{"compound": "CsNa2P", "space_group": "Pmmn, orthorhombic", "method": "SOGGA11-X", "theoretical direct band gap [eV]": 2.321}
{"compound": "C5FeO5", "space_group": "C2/c, monoclinic", "system": "at a pressure of 4 GPa", "method": "LDA", "theoretical direct band gap [eV]": 3.434}
{"compound": "C7H9NO2S", "space_group": "P1, triclinic", "system": "at a pressure of 2 GPa", "method": "HSE06+D3", "theoretical direct band gap [eV]": 5.006}
{"compound": "AuRhGeS4", "space_group": "Imma, orthorhombic", "method": "TASK", "theoretical direct band gap [eV]": 1.222}
{"compound": "Na6H4ClF", "space_group": "C2/m, monoclinic", "method": "GW (G₀W₀@r2SCAN)", "theoretical direct band gap [eV]": 6.671}
{"compound": "SnAu2Cl8", "space_group": "P-1, triclinic", "method": "rev-vdW-DF2", "theoretical direct band gap [eV]": 0.584}
{"compound": "Ga2ScAl3N4P2", "space_group": "Cm, monoclinic", "system": "biaxially strained by +1% in the (001) plane", "method": "HSE06", "theoretical direct band gap [eV]": 0.816, "strain-induced change in total energy [meV/atom]": 1.975, "average in-plane stress (tensile positive) [GPa]": 2.233}
{"compound": "SnSi5", "space_group": "R32, rhombohedral", "method": "GAM", "theoretical direct band gap [eV]": 0.950}
{"compound": "C4H7BrClNS2", "space_group": "Cc", "method": "HSE06", "theoretical direct band gap [eV]": 3.532}
{"compound": "C4H9NO3", "space_group": "P212121, orthorhombic", "method": "HSE06+D3", "theoretical direct band gap [eV]": 7.008}
{"compound": "InAl3P3As", "space_group": "P3m1, trigonal", "method": "PBEsol", "theoretical direct band gap [eV]": 1.530}
{"compound": "Sn2SeTe", "space_group": "Pmn21, orthorhombic", "method": "GW (G₀W₀@r2SCAN)", "theoretical direct band gap [eV]": 1.153}
{"compound": "C6F4I2", "space_group": "P21/c, monoclinic", "system": "at a pressure of 2 GPa", "method": "HSE06+D3", "theoretical direct band gap [eV]": 4.029}
{"compound": "PbMg2Cl6", "space_group": "P-31m, trigonal", "system": "[1-100], [11-20] shear strain component = +1.12%", "method": "PBEsol+D3", "theoretical direct band gap [eV]": 4.130}
{"compound": "Cu6TiWSe8", "space_group": "F-43m, cubic", "method": "TPSSh", "theoretical direct band gap [eV]": 1.575}
{"compound": "Al8AsP3Sb4", "space_group": "C2, monoclinic", "method": "HSE06", "theoretical direct band gap [eV]": 1.805}
{"compound": "La2STeH2", "space_group": "P-3m1, trigonal", "method": "evGW0@r2SCAN", "theoretical direct band gap [eV]": 3.256}
{"compound": "Pb8Cd2SeS5Te4", "space_group": "Cm", "method": "LDA", "theoretical direct band gap [eV]": 0.516}
{"compound": "ilmenite-type ZnGeO3", "space_group": "R-3", "system": "-2.25% biaxial strain in the (11-20) plane", "method": "r²SCAN", "theoretical direct band gap [eV]": 3.389}
{"compound": "Mg3Sc2O6", "space_group": "R3m, rhombohedral", "method": "GW (G₀W₀@HSE06)", "theoretical direct band gap [eV]": 5.823}
{"compound": "HfZr3O8", "space_group": "I-42m, tetragonal", "system": "biaxially strained by +1.5% in the (100) plane", "method": "HSE06", "theoretical direct band gap [eV]": 5.690, "median ħω of optical transitions [eV]": 9.779}
{"compound": "GaAl4N5", "space_group": "I-4, tetragonal", "method": "GW (G₀W₀@r2SCAN)", "theoretical direct band gap [eV]": 5.218}
{"compound": "C6H14N8NiO2", "space_group": "P21/c, monoclinic", "system": "at a pressure of 4 GPa", "method": "HSE06", "theoretical direct band gap [eV]": 2.936}
{"compound": "MgCdZn5O7", "space_group": "R3m, rhombohedral", "method": "PBEsol", "theoretical direct band gap [eV]": 0.421}